rev-vdW-DF2 gives the reaction MoO<sub>2</sub>(acac)2* → MoO(acac)2* + O* on Mo(110) precovered with 24.0 B per nm² (1.75 nm² cell, acac: acetylacetonate) (remark: the barrier may be too high, as the path starts above the reactants' lowest state; the search may have missed a lower arrangement of the layer) a Mo-O distance in the transition state (breaking bond) of 2.70 Å, a magnitude of the transition state's imaginary frequency (rigid slab) of 16 cm-1, a net Bader charge on the adsorbate in the transition state of -1.32 e and a zero-point correction to the forward barrier of 0.00 eV.